Calculated properties

| formula | system | method | remark | result |
|---|---|---|---|---|
| pristine tungsten (110) substrate | F atom (in F4W; bonded to W, and to W of the surface; F-W 1.99 Å, F-surface W 2.12 Å) of the adsorbed product of the step WF5* → WF4* + F* (earlier: WF6 dissociates at its bond to F), at a coverage of 0.88/nm² | r2SCAN+rVV10 | the product may have lower forms | height above the adsorbate-free surface's top heavy atom 2.1 Å |
| gaseous Zr(MeCp)2Me(OMe) | name: methoxo(methyl)bis(methylcyclopentadienyl)zirconium | binary-encounter-Bethe (BEB) theory on G0W0 levels//ωB97X-D3(BJ) | not checked against measurements | total electron-impact ionization cross section at 8 eV 0.00970 Å²; total electron-impact ionization cross section at 10 eV 1.37 Å²; total electron-impact ionization cross section at 12 eV 3.57 Å²; total electron-impact ionization cross section at 15 eV 8.41 Å²; total electron-impact ionization cross section at 20 eV 18.0 Å²; total electron-impact ionization cross section at 30 eV 31.5 Å² |
| monoclinic HfO2(001) on amorphous SiO2 | O atom (bonded to 2 Hf at 1.90 to 1.99 Å with an angle of 116°; 3.6 Å from the defect's centre; 0.2 Å into the monoclinic HfO2 from the interface) at Y on Hf's site (charge -1; 0.9 Å into the monoclinic HfO2 from the interface) in a stack | PBEsol ΔSCF on HSE06 geometries | atoms' shifts narrowly missed their lab check; one small model of the interface | core-level O 1s binding-energy shift (relative to the same atom without the defect) -0.48 eV; initial-state part of the O 1s shift (relative to the same atom without the defect) -0.49 eV; final-state (screening) part of the O 1s shift (relative to the same atom without the defect) 0.01 eV |
| monoclinic Ga$_{2}$O$_{3}$ | oxygen monovacancy complexed with substitutional zirconium on the gallium site, on an Ga site with 6 O neighbours (mean 2.00 Å) and an O site with 4 Ga neighbours (mean 2.01 Å), total moment 1 μB at q = +2 and 0 μB at q = +1, metastable geometry at q = +2 and +1 | HISS | one charge is never the lowest (negative U); the pair isn't bound at some charges; such values missed their lab check | emission width at 0 K (electron capture at charge +2) 0.51 eV |